Relaxed structures from a DFT study of Br on N's site in YAl3N4 (Cm)

They can include metastable forms and reference structures, such as a clean host or a free molecule. Learned potentials proposed many of the starting structures, and made any amorphous part.

A periodic cell (Al27BrN35Y9, charge +1, atomic moments summing to 0.4 μB), relaxed in r2SCAN with forces of up to 0.22 eV/Å left:
72
Lattice="0 -9.8123 0 9.1326 0 5.0285 -8.6343 -4.9061 5.0669" pbc="T T T"
N 0.065 -8.129 1.325
N 0.078 -1.682 1.332
N 0.158 -4.855 1.388
N 2.78 -6.483 1.641
Al 1.59 -7.82 2.261
Al 1.791 -4.88 2.27
Al 1.537 -2.015 2.369
Al -1.422 -8.161 2.464
Al -1.347 -4.891 2.492
N 2.814 -3.315 2.468
Al -1.38 -1.641 2.499
Al 4.688 -3.3 2.632
N -1.297 -9.785 3.429
N 4.882 -8.164 3.486
N -1.339 -6.554 3.477
N 4.886 -4.976 3.506
N -1.309 -3.264 3.496
N 4.973 -1.657 3.554
N -4.644 -6.521 3.71
N -4.627 -9.819 3.775
Al -5.516 -4.908 3.755
N -4.678 -3.256 3.79
Al -5.559 -8.175 4.011
N 1.175 -8.149 4.03
N 1.06 -11.434 4.097
N 1.077 -4.958 4.087
Al -5.52 -11.415 4.205
Al 0.268 -9.789 4.51
Al 6.438 -8.069 4.548
Al 6.437 -4.918 4.502
Al 0.242 -6.551 4.562
Al 0.254 -3.296 4.583
Al 6.487 -1.745 4.602
Y 3.185 -1.68 4.804
Y 3.228 -8.176 4.934
Y 3.162 -4.85 4.851
Y -8.54 -11.371 5.04
Y -8.42 -8.203 4.977
Y -2.842 -13.126 5.071
Y -2.795 -9.803 5.056
Y -2.874 -6.548 5.091
Y -8.574 -4.903 5.061
N 3.36 -9.873 6.207
N 3.371 -6.487 6.228
N 3.366 -3.253 6.269
N -2.591 -11.471 6.367
N -2.602 -8.182 6.427
N 6.03 -8.174 6.443
N -2.387 -4.924 6.37
N 0.017 -9.819 6.474
N 0.056 -6.58 6.497
Br -5.757 -4.952 6.488
N 6.08 -4.885 6.464
N 0.089 -3.238 6.525
N 6.085 -1.641 6.492
Al 5.109 -6.521 6.936
Al 5.07 -9.848 6.97
Al 5.102 -3.236 6.979
Al -0.887 -11.444 7.119
Al -0.876 -8.192 7.145
Al -0.694 -4.909 7.087
Al 1.821 -9.845 7.274
Al 1.815 -6.562 7.256
Al 1.836 -3.209 7.337
Al -3.987 -11.449 7.567
Al -3.166 -4.922 7.983
N 1.946 -8.193 8.142
N 1.868 -4.907 8.266
N 1.977 -11.424 8.354
N -1.303 -11.433 9.014
N -1.28 -8.217 9.04
N -1.416 -4.893 8.994

A periodic cell (Al54BrN71Y18, charge +2), relaxed in r2SCAN:
144
Lattice="-6.4205 -3.2708 -10.0826 -5.9223 -11.4476 0.0128 -11.8446 6.5415 0.0256" pbc="T T T"
Y -12.364 -8.174 -10.066
Y -12.33 -4.9 -10.062
Y -12.336 -1.62 -10.06
Y -18.315 -9.795 -10.044
Y -24.129 -8.181 -10.033
Y -18.291 -6.56 -10.027
Y -18.262 -3.291 -10.032
N -12.241 -13.04 -8.738
N -12.152 -9.818 -8.722
N -17.917 -8.187 -8.726
N -12.166 -6.547 -8.729
N -18.079 -4.929 -8.686
N -12.184 -3.256 -8.725
N -18.097 -1.637 -8.7
N -12.172 0.027 -8.711
N -18.175 1.585 -8.723
N -15.362 -9.842 -8.596
Br -21.279 -8.182 -8.593
N -9.496 -8.155 -8.611
N -15.368 -6.527 -8.59
N -9.531 -4.902 -8.614
N -15.427 -3.288 -8.585
N -9.529 -1.634 -8.608
N -21.353 -4.858 -8.543
N -15.439 -0.051 -8.548
Al -16.212 -8.186 -8.05
Al -10.46 -9.74 -7.977
Al -10.475 -6.537 -7.988
Al -16.366 -4.92 -7.953
Al -10.485 -3.267 -7.981
Al -16.398 -1.705 -7.957
Al -10.46 0.005 -7.974
Al -10.716 -12.683 -7.839
Al -16.649 1.233 -7.825
Al -13.625 -9.831 -7.6
Al -13.626 -6.53 -7.606
Al -19.549 -4.905 -7.564
Al -7.806 -4.912 -7.62
Al -13.655 -3.268 -7.612
Al -19.585 -1.631 -7.586
Al -7.796 -1.632 -7.623
Al -13.623 -0.006 -7.573
Al -18.761 -8.185 -7.138
N -13.526 -11.451 -6.61
N -13.565 -8.181 -6.625
N -7.642 -6.546 -6.616
N -13.522 -4.898 -6.641
N -19.454 -3.27 -6.607
N -7.626 -3.269 -6.649
N -13.52 -1.641 -6.612
N -19.347 -6.509 -6.539
N -13.426 1.594 -6.536
N -11.046 -9.804 -6.106
N -17.078 -8.183 -6.116
N -11.067 -6.549 -6.126
N -16.908 -4.864 -6.065
N -11.029 -3.28 -6.113
N -16.974 -1.625 -6.084
N -5.156 -1.588 -6.062
N -10.985 -0.039 -6.089
N -17.025 1.585 -6.04
Al -11.942 -8.179 -5.599
Al -11.919 -4.905 -5.619
Al -17.85 -3.254 -5.577
Al -6.041 -3.269 -5.59
Al -11.905 -1.655 -5.594
Al -11.956 -11.405 -5.517
Al -6.066 -6.58 -5.525
Al -17.805 -6.418 -5.454
Al -11.883 1.503 -5.447
Y -15.1 -8.191 -5.053
Y -9.111 -9.819 -5.018
Y -20.938 -6.545 -5.015
Y -9.161 -6.541 -5.021
Y -14.972 -4.888 -5.006
Y -9.113 -3.276 -5.012
Y -15.033 -1.622 -5.019
Y -9.071 -0.019 -4.992
Y -15.04 1.631 -5.041
N -8.988 -11.467 -3.671
N -9.011 -8.177 -3.682
N -14.921 -6.568 -3.694
N -9.006 -4.912 -3.663
N -14.9 -3.25 -3.655
N -14.909 0.018 -3.664
N -9.001 1.657 -3.68
N -14.919 3.258 -3.692
N -12.229 -8.199 -3.575
N -12.253 -4.908 -3.579
N -18.198 -3.256 -3.564
N -6.323 -3.277 -3.57
N -8.981 -1.654 -3.649
N -12.216 -1.613 -3.569
N -6.339 -6.553 -3.543
N -18.176 -6.546 -3.525
N -6.34 0.011 -3.55
N -12.222 1.619 -3.505
Al -13.169 -6.599 -3.006
Al -13.151 -3.214 -2.988
Al -7.292 -11.439 -2.916
Al -7.319 -8.172 -2.942
Al -7.3 -4.909 -2.93
Al -7.277 -1.646 -2.918
Al -13.208 -0.003 -2.909
Al -7.292 1.645 -2.932
Al -13.227 3.256 -2.93
Al -10.473 -8.192 -2.558
Al -16.436 -6.58 -2.608
Al -10.482 -4.907 -2.553
Al -4.549 -3.275 -2.585
Al -16.458 -3.226 -2.633
Al -16.403 0.011 -2.563
Al -4.556 -0.007 -2.58
Al -10.46 -1.632 -2.548
Al -10.457 1.624 -2.541
N -16.342 -4.898 -1.705
N -10.348 -9.83 -1.579
N -10.39 -6.552 -1.564
N -4.444 -4.91 -1.594
N -10.375 -3.267 -1.556
N -16.289 -1.639 -1.585
N -4.425 -1.638 -1.604
N -10.342 0 -1.557
N -10.367 3.28 -1.58
N -13.775 -6.556 -1.159
N -7.887 -8.18 -1.089
Al -14.605 -4.894 -1.147
N -7.872 -4.912 -1.07
N -13.75 -3.248 -1.138
N -7.841 -1.636 -1.061
N -1.886 0 -1.058
N -7.854 1.649 -1.065
N -13.808 3.262 -1.084
N -13.772 -0.009 -1.048
Al -8.758 -6.548 -0.566
Al -2.834 -4.913 -0.571
Al -8.735 -3.263 -0.557
Al -14.675 -1.631 -0.584
Al -2.816 -1.631 -0.572
Al -8.754 3.267 -0.588
Al -8.738 -9.822 -0.548
Al -8.725 -0.004 -0.542
Y -5.972 -8.14 -0.03
Y -11.902 3.226 -0.011

A periodic cell (Al54BrN71Y18), relaxed in r2SCAN with forces of up to 0.12 eV/Å left:
144
Lattice="-6.4205 -3.2708 -10.0826 -5.9223 -11.4476 0.0128 -11.8446 6.5415 0.0256" pbc="T T T"
Y -18.456 -9.83 -10.048
N -12.2 -13.097 -8.801
N -12.125 -9.853 -8.8
N -17.881 -8.204 -8.802
N -12.137 -6.568 -8.808
N -18.071 -4.918 -8.765
N -12.142 -3.256 -8.795
Br -21.256 -8.268 -8.661
N -9.478 -8.176 -8.67
N -9.515 -4.916 -8.668
N -18.085 -1.615 -8.707
N -9.501 -1.638 -8.655
N -12.178 0.004 -8.703
N -18.176 1.543 -8.726
N -15.341 -9.853 -8.625
N -15.35 -6.511 -8.632
N -21.338 -4.89 -8.628
N -15.402 -3.242 -8.584
Al -16.183 -8.183 -8.108
Al -10.446 -6.554 -8.05
Al -10.432 -9.77 -8.047
Al -16.363 -4.888 -8.017
Al -10.447 -3.275 -8.031
Al -10.453 -0.01 -8.015
Al -10.665 -12.747 -7.905
Al -16.421 -1.658 -7.866
Al -16.658 1.147 -7.773
Al -13.595 -9.853 -7.671
Al -13.593 -6.543 -7.678
Al -7.768 -1.652 -7.691
Al -19.551 -4.922 -7.638
Al -7.797 -4.926 -7.64
Al -13.589 -3.274 -7.647
Al -19.574 -1.632 -7.606
N -15.391 -0.122 -7.384
Al -13.529 -0.054 -7.411
Al -18.696 -8.193 -7.192
N -13.468 -11.473 -6.695
N -13.535 -8.201 -6.715
N -13.463 -4.925 -6.723
N -19.515 -3.314 -6.658
N -7.635 -3.249 -6.687
N -7.696 -6.555 -6.62
N -19.324 -6.524 -6.635
N -13.352 -1.763 -6.562
N -13.294 1.631 -6.54
N -11.032 -9.821 -6.18
N -17.009 -8.146 -6.183
N -11.058 -6.574 -6.2
N -10.932 -3.327 -6.157
N -16.925 -4.848 -6.134
N -5.101 -1.608 -6.113
N -10.939 -0.06 -6.119
N -17.154 -1.697 -6.01
N -17.159 1.624 -6.005
Al -11.928 -8.197 -5.682
Al -11.881 -4.912 -5.686
Al -11.911 -11.433 -5.591
Al -17.927 -3.297 -5.579
Al -6.051 -3.255 -5.61
Al -11.814 -1.708 -5.571
Al -6.118 -6.585 -5.512
Al -17.783 -6.41 -5.545
Al -11.812 1.509 -5.469
Y -15.088 -1.557 -5.219
Y -15.064 1.588 -5.239
Y -15.05 -8.181 -5.119
Y -20.869 -6.567 -5.053
Y -14.96 -4.807 -5.138
Y -9.01 -0.064 -5.08
Y -9.134 -9.817 -5.046
Y -9.2 -6.545 -5.031
Y -9.063 -3.298 -5.01
N -14.911 -6.484 -3.855
N -14.911 -3.187 -3.756
N -14.918 0.019 -3.771
N -8.979 1.613 -3.804
N -14.901 3.2 -3.777
N -9.002 -11.47 -3.711
N -12.232 -8.192 -3.672
N -9.04 -8.177 -3.697
N -18.228 -6.516 -3.651
N -12.22 -4.876 -3.677
N -9.011 -4.931 -3.654
N -8.98 -1.652 -3.67
N -18.251 -3.266 -3.58
N -6.345 -3.263 -3.577
N -12.168 -1.615 -3.585
N -6.318 -0.007 -3.627
N -12.214 1.575 -3.577
N -6.366 -6.55 -3.529
Al -13.153 -6.547 -3.148
Al -13.168 -3.182 -3.082
Al -7.306 -11.437 -2.952
Al -7.345 -8.17 -2.961
Al -13.222 -0.014 -3
Al -7.278 1.626 -3.031
Al -13.197 3.221 -2.995
Al -7.306 -4.913 -2.935
Al -7.277 -1.637 -2.941
Al -16.466 -6.533 -2.8
Al -4.519 -3.293 -2.659
Al -16.467 -3.196 -2.73
Al -10.461 1.6 -2.684
Al -10.501 -8.189 -2.575
Al -10.495 -4.905 -2.561
Al -10.454 -1.621 -2.568
Al -16.385 0.016 -2.636
Al -4.556 -0.023 -2.62
N -10.428 3.299 -1.933
N -16.369 -4.883 -1.822
N -4.384 -1.662 -1.657
N -10.375 -9.842 -1.602
N -4.405 -4.91 -1.65
N -10.365 -3.258 -1.573
N -16.295 -1.629 -1.645
N -10.341 0.026 -1.597
N -10.45 -6.557 -1.549
N -13.761 -6.494 -1.375
Al -14.616 -4.879 -1.317
N -13.758 -3.24 -1.227
N -7.852 1.652 -1.216
N -7.911 -8.183 -1.111
N -7.88 -4.914 -1.076
N -7.835 -1.611 -1.081
N -13.762 -0.016 -1.124
N -1.866 -0.006 -1.088
N -13.716 3.253 -1.13
Al -8.848 3.331 -0.835
Al -14.673 -1.631 -0.659
Al -8.75 -9.839 -0.577
Al -8.79 -6.553 -0.573
Al -8.727 -3.25 -0.575
Al -2.764 -1.662 -0.615
Al -8.724 0.05 -0.592
Al -14.632 1.64 -0.604
Y -5.97 -8.188 -0.089
Y -5.915 -4.931 -0.053
Y -11.703 3.226 -0.081
Y -17.66 -4.979 0.002
Y -11.894 -3.299 -0.001
Y -5.877 -1.634 -0.039
Y -11.841 0.018 0.007
Y -5.984 1.67 -0.017

A periodic cell (Al27BrN35Y9), relaxed in r2SCAN with forces of up to 0.36 eV/Å left:
72
Lattice="0 -9.8123 0 9.1326 0 5.0285 -8.6343 -4.9061 5.0669" pbc="T T T"
Y 0.089 -9.742 0.084
N 0.157 -8.1 1.448
N 0.029 -4.782 1.4
N 0.051 -1.628 1.384
N 2.792 -3.261 1.547
Al 1.779 -4.864 2.057
Al 1.797 -7.595 2.34
Al 1.599 -1.958 2.267
Al -1.419 -11.453 2.534
Al -1.406 -4.876 2.529
Al -1.31 -8.168 2.578
Al 4.569 -6.646 2.732
N -1.291 -9.839 3.513
N -1.301 -6.507 3.532
N 4.815 -4.879 3.497
N 4.886 -1.698 3.544
N -1.341 -3.242 3.559
N 5.013 -8.268 3.664
N -4.674 -3.256 3.85
N -4.624 -9.798 3.897
N -4.676 -6.554 3.864
Al -5.514 -4.905 3.87
N 7.33 -6.534 4.045
N 1.164 -4.883 3.97
N 1.206 -11.493 4.052
N 1.083 -8.174 4.08
Al -5.604 -11.401 4.3
Al -5.531 -8.209 4.389
Al 0.304 -9.827 4.536
Al 6.393 -4.935 4.529
Al 0.296 -6.528 4.566
Al 0.282 -3.292 4.564
Al 6.431 -1.778 4.628
Al 6.506 -8.112 4.695
Y 3.184 -8.184 4.86
Y 3.164 -5.012 4.92
Y 3.24 -1.663 5.003
Y -8.447 -11.367 5.124
Y -2.784 -9.902 5.143
Y -2.819 -6.539 5.104
Y -2.856 -13.131 5.178
N -6.193 -11.221 6.088
N 3.361 -9.818 6.308
N 3.375 -6.614 6.333
N 3.358 -3.347 6.31
N -2.577 -8.195 6.395
N -2.347 -4.957 6.438
N -2.647 -11.524 6.54
N 0.03 -9.85 6.522
N 0.13 -6.607 6.545
Br -5.715 -4.885 6.515
N 6.017 -4.923 6.527
N 0.091 -3.277 6.524
N 6.027 -1.656 6.526
N 6.109 -8.193 6.588
Al 5.059 -9.791 7.092
Al -0.875 -8.217 7.143
Al 5.092 -6.602 7.056
Al -0.648 -4.951 7.146
Al 5.065 -3.273 7.053
Al -0.89 -11.483 7.225
Al 1.839 -9.836 7.386
Al 1.869 -6.64 7.409
Al 1.831 -3.254 7.366
Al -3.977 -8.191 7.589
Al -3.122 -4.956 8.052
N 1.941 -11.468 8.299
N 1.878 -4.939 8.337
N 1.999 -8.234 8.432
N -1.361 -8.232 9.031
N -1.373 -4.986 9.061
Y 0.531 -8.151 10.061

A periodic cell (Al27BrN35Y9), relaxed in r2SCAN with forces of up to 0.31 eV/Å left:
72
Lattice="0 -9.8123 0 9.1326 0 5.0285 -8.6343 -4.9061 5.0669" pbc="T T T"
N 0.032 -8.145 1.344
N 0.031 -1.671 1.344
N 0.138 -4.909 1.388
N 2.79 -6.517 1.548
N 2.79 -3.295 1.548
Br 3.015 -9.813 2.145
Al 1.597 -7.861 2.214
Al 1.833 -4.906 2.155
Al 1.596 -1.953 2.216
Al -1.4 -8.175 2.506
Al -1.382 -4.907 2.477
Al -1.4 -1.639 2.508
N -1.245 -9.813 3.469
N 4.967 -8.108 3.536
N -1.303 -6.531 3.486
N 4.729 -4.905 3.483
N -1.304 -3.282 3.487
N 4.971 -1.702 3.537
N -4.685 -9.806 3.941
N -4.687 -6.51 3.884
N -4.69 -3.295 3.88
N 7.218 -9.808 3.977
N 1.173 -8.116 4.013
N 1.221 -4.905 4.009
N 1.171 -1.694 4.014
Al -5.783 -4.904 4.119
Al -5.548 -11.481 4.404
Al -5.548 -8.136 4.405
Al 0.338 -9.812 4.505
Al 0.296 -6.526 4.536
Al 6.35 -4.903 4.497
Al 0.296 -3.285 4.538
Al 6.466 -8.069 4.637
Al 6.469 -1.739 4.639
Y 3.24 -8.215 4.882
Y 3.242 -1.594 4.878
Y -8.565 -11.417 5.036
Y -2.769 -9.813 5.043
Y -8.563 -8.212 5.037
Y -2.815 -13.131 5.108
Y -2.811 -6.496 5.108
Y -8.443 -4.908 5.063
Y 3.179 -4.907 5.074
N 3.352 -9.814 6.29
N 3.38 -6.63 6.297
N 3.375 -3.184 6.292
N -2.586 -11.441 6.39
N -2.586 -8.187 6.391
N -2.277 -4.907 6.415
N 0.088 -12.983 6.469
N 0.081 -9.811 6.498
N 0.088 -6.641 6.467
N 6.01 -4.904 6.481
N 6.037 -8.178 6.551
N 6.037 -1.632 6.555
Al -0.876 -11.424 7.126
Al 5.027 -9.81 7.102
Al -0.875 -8.198 7.127
Al 5.055 -6.559 7.093
Al -0.531 -4.905 7.15
Al 5.052 -3.25 7.091
Al 1.832 -6.644 7.321
Al 1.832 -3.167 7.321
Al 1.873 -9.81 7.413
Al -3.982 -11.437 7.577
Al -3.981 -8.186 7.578
Al -3.101 -4.904 8.009
N 1.703 -4.905 8
N 1.995 -11.425 8.407
N 1.996 -8.196 8.406
N -1.344 -11.388 9.032
N -1.341 -8.231 9.033

A periodic cell (Al27BrN35Y9, charge +2), relaxed in HSE06:
72
Lattice="0 -9.8123 0 9.1326 0 5.0285 -8.6343 -4.9061 5.0669" pbc="T T T"
N 0.066 -8.151 1.309
N 0.065 -1.662 1.308
N 0.149 -4.906 1.374
Al 1.851 -4.905 2.113
Al 1.602 -7.816 2.21
Al 1.602 -1.993 2.211
Al -1.372 -8.174 2.486
Al -1.345 -4.908 2.479
Al -1.372 -1.643 2.485
N -1.226 -9.814 3.442
N 4.716 -4.908 3.443
N 4.834 -8.149 3.506
N -1.255 -6.543 3.478
N -1.255 -3.273 3.478
N 4.836 -1.668 3.506
N -4.649 -6.546 3.877
Al -5.507 -4.904 3.879
N -4.649 -3.26 3.876
N -4.637 -9.809 3.952
N 1.232 -8.134 3.996
N 1.257 -4.904 3.983
N 1.231 -1.673 3.996
Al -5.535 -11.438 4.419
Al -5.535 -8.183 4.419
Al 0.361 -9.811 4.482
Al 0.341 -6.516 4.531
Al 6.326 -4.905 4.463
Al 0.341 -3.293 4.531
Al 6.381 -8.064 4.585
Al 6.383 -1.747 4.585
Y 3.224 -8.182 4.987
Y 3.206 -4.909 5.035
Y 3.225 -1.632 4.987
Y -2.716 -9.815 5.057
Y -2.77 -6.518 5.072
Y -2.77 -3.297 5.072
N 3.356 -9.814 6.336
N -2.578 -11.461 6.387
N -2.577 -8.167 6.386
N 3.369 -6.561 6.355
N -2.379 -4.908 6.38
N 3.369 -3.255 6.355
N 0.089 -9.812 6.493
N 6.042 -8.181 6.518
N 0.125 -6.576 6.509
Br -5.732 -4.904 6.504
N 6.027 -4.906 6.485
N 0.125 -3.235 6.509
N 6.042 -1.631 6.518
N -5.838 -11.421 6.561
N -5.838 -8.2 6.562
Al -0.872 -11.437 7.128
Al 5.049 -9.812 7.112
Al -0.872 -8.187 7.128
Al 5.095 -6.573 7.065
Al -0.685 -4.906 7.084
Al 5.095 -3.239 7.065
Al 1.87 -9.815 7.446
Al 1.85 -6.608 7.42
Al 1.85 -3.21 7.42
Al -4.008 -11.45 7.544
Al -4.008 -8.179 7.543
Al -3.223 -4.908 7.959
N 1.883 -4.909 8.342
N 1.993 -8.194 8.45
N 1.993 -11.436 8.451
N -1.39 -11.411 9.013
N -1.389 -8.212 9.013
N -1.498 -4.905 8.994
Y 0.517 -11.399 10.062
Y 0.518 -8.224 10.062
Y 0.484 -4.908 10.072

A periodic cell (Al27BrN35Y9, charge +1, net moment 1 μB), relaxed in HSE06:
72
Lattice="0 -9.8123 0 9.1326 0 5.0285 -8.6343 -4.9061 5.0669" pbc="T T T"
N 0.085 -8.121 1.337
N 0.083 -1.688 1.343
N 0.188 -4.889 1.397
N 2.779 -6.481 2.301
Al 1.522 -7.801 2.405
Al 1.742 -4.894 2.41
Al 1.517 -2.017 2.414
Al -1.402 -8.16 2.495
Al -1.319 -4.912 2.524
Al -1.394 -1.644 2.506
Al 4.672 -6.521 2.628
N 2.795 -3.319 2.563
Al 4.695 -3.299 2.656
Al -5.437 -11.444 3.439
N -1.356 -9.802 3.452
N -1.366 -6.56 3.515
N -1.364 -3.26 3.51
N -4.593 -9.829 3.624
N 4.968 -8.163 3.553
Al -5.514 -4.896 3.587
N 4.962 -4.923 3.577
N 4.992 -1.649 3.563
N -4.647 -6.511 3.654
N -4.625 -3.276 3.674
Al -5.521 -8.194 3.899
N 1.04 -11.428 4.138
N 1.072 -8.184 4.133
N 0.994 -4.918 4.186
Al 0.201 -9.805 4.548
Al 6.516 -4.912 4.524
Al 6.519 -8.059 4.564
Al 0.191 -6.544 4.624
Al 0.193 -3.276 4.612
Al 6.526 -1.746 4.579
Y 3.206 -8.156 4.847
Y 3.156 -4.871 4.811
Y 3.195 -1.696 4.796
Y -8.407 -11.39 5.027
Y -8.39 -8.215 5.007
Y -2.901 -13.104 5.102
Y -2.885 -9.811 5.062
Y -2.926 -6.538 5.098
Y -8.535 -4.907 5.079
N 3.369 -9.853 6.168
N 3.369 -6.509 6.205
N 3.384 -3.267 6.275
N -2.636 -11.451 6.401
N -2.632 -8.181 6.411
N 6.092 -8.154 6.432
N -2.411 -4.917 6.368
N 0.016 -13.042 6.527
N -0.039 -9.813 6.484
N 0.028 -6.586 6.535
Br -5.748 -4.91 6.51
N 6.142 -4.918 6.452
N 6.099 -1.649 6.453
Al 5.145 -9.784 6.852
Al 5.136 -6.531 6.895
Al 5.196 -3.309 6.889
Al -0.916 -11.429 7.144
Al -0.715 -4.914 7.087
Al 1.761 -9.802 7.193
Al -0.909 -8.19 7.15
Al 1.796 -6.581 7.241
Al 1.757 -3.252 7.257
Al -3.151 -4.908 8.002
N 1.919 -11.428 8.198
N 1.936 -8.204 8.15
N 1.841 -4.908 8.239
N -1.371 -4.901 8.997
N -1.207 -11.421 9.052
N -1.22 -8.206 9.053

A periodic cell (Al27BrN35Y9), relaxed in HSE06:
72
Lattice="0 -9.8123 0 9.1326 0 5.0285 -8.6343 -4.9061 5.0669" pbc="T T T"
N 0.066 -8.107 1.334
N 0.181 -4.895 1.414
N 0.086 -1.679 1.353
N 2.781 -6.48 2.325
Al 1.492 -7.777 2.41
Al 1.751 -4.877 2.408
Al 1.53 -2.028 2.416
Al -1.4 -11.447 2.51
Al -1.426 -8.16 2.504
Al -1.334 -4.922 2.532
Al 4.684 -6.521 2.627
N 2.8 -3.314 2.744
Al 4.705 -3.302 2.657
Al -5.431 -11.457 3.431
N -1.386 -9.799 3.47
N 4.99 -8.162 3.536
N -1.403 -6.564 3.535
N -1.367 -3.259 3.5
N -4.596 -9.863 3.559
N -4.663 -6.483 3.608
Al -5.506 -4.886 3.569
N 4.975 -4.931 3.575
N 5.005 -1.646 3.56
N -4.612 -3.275 3.674
N 1.018 -11.414 4.131
Al -5.527 -8.211 4.081
N 1.04 -8.178 4.124
N 0.97 -4.929 4.183
Al 6.529 -4.908 4.523
Al 0.178 -9.801 4.559
Al 6.528 -8.053 4.562
Al 0.162 -6.545 4.638
Al 0.193 -3.274 4.599
Al 6.54 -1.756 4.574
Y 3.192 -8.159 4.795
Y 3.146 -4.87 4.791
Y 3.187 -1.709 4.776
Y -8.393 -11.375 5.017
Y -8.358 -8.214 5.019
Y -2.888 -13.104 5.098
Y -2.961 -9.788 5.062
Y -3.002 -6.559 5.112
Y -8.526 -4.908 5.077
N 3.358 -9.843 6.114
N 3.359 -6.526 6.159
N 3.39 -3.276 6.276
N -2.634 -11.438 6.388
N -2.589 -8.182 6.435
N 6.091 -8.155 6.418
N -2.404 -4.93 6.359
N 6.147 -4.923 6.442
N 6.109 -1.653 6.435
N 0.014 -13.041 6.517
N -0.014 -9.814 6.493
N 0.054 -6.587 6.549
Br -5.752 -4.889 6.526
Al 5.121 -9.783 6.822
Al 5.11 -6.538 6.88
Al 5.204 -3.312 6.88
Al -0.909 -11.415 7.132
Al -0.701 -4.924 7.077
Al 1.796 -9.787 7.19
Al -0.878 -8.192 7.159
Al 1.833 -6.605 7.247
Al 1.758 -3.254 7.248
Al -3.133 -4.911 8
N 1.928 -11.435 8.185
N 1.961 -8.211 8.161
N 1.846 -4.903 8.236
N -1.196 -11.419 9.042
N -1.36 -4.899 8.99
N -1.201 -8.209 9.057

A periodic cell (Al27BrN35Y9, charge +2), relaxed in DD-RSH-CAM with forces of up to 0.11 eV/Å left:
72
Lattice="0 -9.8123 0 9.1326 0 5.0285 -8.6343 -4.9061 5.0669" pbc="T T T"
N 0.063 -8.149 1.309
N 0.062 -1.665 1.309
N 0.147 -4.906 1.372
Al 1.845 -4.905 2.114
Al 1.594 -7.812 2.213
Al 1.594 -1.997 2.213
Al -1.371 -8.173 2.486
Al -1.341 -4.909 2.48
Al -1.371 -1.644 2.486
N -1.227 -9.814 3.443
N 4.722 -4.908 3.444
N 4.841 -8.151 3.509
N -1.252 -6.543 3.481
N -1.252 -3.274 3.48
N 4.843 -1.667 3.51
N -4.638 -9.809 3.949
N -4.647 -6.545 3.874
Al -5.504 -4.904 3.877
N -4.647 -3.262 3.873
N 1.23 -8.133 3.995
N 1.255 -4.903 3.984
N 1.229 -1.675 3.996
Al -5.535 -11.438 4.41
Al -5.536 -8.182 4.41
Al 0.358 -9.811 4.479
Al 0.342 -6.516 4.531
Al 6.328 -4.905 4.462
Al 0.341 -3.292 4.531
Al 6.381 -8.062 4.585
Al 6.384 -1.749 4.586
Y 3.224 -8.182 4.984
Y 3.206 -4.909 5.031
Y 3.225 -1.632 4.984
Y -2.718 -9.815 5.058
Y -2.769 -6.516 5.072
Y -2.77 -3.299 5.072
N 3.355 -9.814 6.333
N -2.579 -11.462 6.386
N -2.578 -8.166 6.385
N 3.367 -6.561 6.351
N -2.379 -4.908 6.383
N 3.368 -3.255 6.351
N 0.087 -9.812 6.494
N 6.041 -8.178 6.52
N 0.126 -6.574 6.511
Br -5.738 -4.903 6.506
N 6.026 -4.906 6.487
N 0.126 -3.237 6.512
N 6.04 -1.633 6.52
N -5.844 -11.42 6.57
N -5.844 -8.201 6.571
Al -0.875 -11.437 7.128
Al 5.046 -9.812 7.109
Al -0.875 -8.186 7.128
Al 5.09 -6.573 7.062
Al -0.688 -4.906 7.081
Al 5.09 -3.239 7.062
Al 1.874 -9.815 7.445
Al 1.853 -6.606 7.419
Al 1.853 -3.212 7.418
Al -4.002 -11.451 7.547
Al -4.001 -8.178 7.547
Al -3.213 -4.908 7.964
N 1.89 -4.909 8.344
N 1.995 -11.437 8.448
N 1.995 -8.193 8.447
N -1.389 -11.411 9.014
N -1.388 -8.212 9.014
N -1.497 -4.905 8.995
Y 0.518 -11.399 10.06
Y 0.519 -8.225 10.06
Y 0.486 -4.908 10.074

A periodic cell (Al27BrN35Y9, charge +1, net moment 1 μB), relaxed in DD-RSH-CAM:
72
Lattice="0 -9.8123 0 9.1326 0 5.0285 -8.6343 -4.9061 5.0669" pbc="T T T"
N 0.087 -8.116 1.341
N 0.087 -1.691 1.345
N 0.197 -4.894 1.402
Al 1.512 -7.794 2.418
N 2.778 -6.48 2.353
Al 1.738 -4.896 2.431
Al 1.51 -2.022 2.428
Al -1.402 -8.159 2.497
Al -1.314 -4.91 2.524
Al -1.392 -1.644 2.505
Al 4.675 -6.521 2.637
N 2.79 -3.318 2.58
Al 4.694 -3.297 2.659
Al -5.434 -11.449 3.412
N -1.357 -9.803 3.452
N -1.365 -6.558 3.515
N -1.362 -3.259 3.51
N -4.591 -9.834 3.607
N 4.976 -8.163 3.555
N -4.641 -6.51 3.644
Al -5.508 -4.897 3.579
N 4.962 -4.92 3.578
N 4.994 -1.648 3.564
N -4.619 -3.277 3.663
Al -5.512 -8.195 3.876
N 1.036 -11.428 4.145
N 1.062 -8.184 4.138
N 0.988 -4.916 4.197
Al 0.195 -9.805 4.549
Al 6.515 -4.91 4.52
Al 6.517 -8.057 4.564
Al 0.185 -6.542 4.628
Al 0.187 -3.276 4.617
Al 6.524 -1.75 4.575
Y 3.203 -8.154 4.835
Y 3.156 -4.873 4.81
Y 3.196 -1.697 4.797
Y -8.41 -11.39 5.021
Y -8.39 -8.217 5.008
Y -2.9 -13.104 5.099
Y -2.89 -9.809 5.058
Y -2.926 -6.538 5.099
Y -8.534 -4.908 5.083
N 3.368 -9.85 6.161
N 3.368 -6.513 6.2
N 3.384 -3.267 6.274
N -2.642 -11.45 6.399
N -2.633 -8.181 6.412
N 6.094 -8.154 6.431
N -2.409 -4.916 6.37
N 6.144 -4.918 6.447
N 6.102 -1.65 6.447
N 0.015 -13.042 6.531
N -0.037 -9.814 6.487
N 0.031 -6.587 6.539
Br -5.758 -4.907 6.512
Al 5.146 -9.783 6.842
Al 5.135 -6.53 6.887
Al 5.197 -3.312 6.882
Al -0.922 -11.427 7.142
Al -0.913 -8.191 7.149
Al -0.715 -4.916 7.084
Al 1.764 -9.8 7.191
Al 1.8 -6.58 7.242
Al 1.757 -3.252 7.256
Al -3.142 -4.908 8.005
N 1.924 -11.427 8.192
N 1.942 -8.204 8.152
N 1.849 -4.906 8.24
N -1.212 -11.421 9.049
N -1.372 -4.901 8.994
N -1.218 -8.207 9.051
